| Compound | Symmetry | Functional | Remark | Average distance from the Br site to its first coordination shell [Å] |
|---|---|---|---|---|
| Cs$_2$CuAuBr$_6$ | #139 | DFT-HSE06 | doubtful: two programs disagree under PBEsol | 2.400 |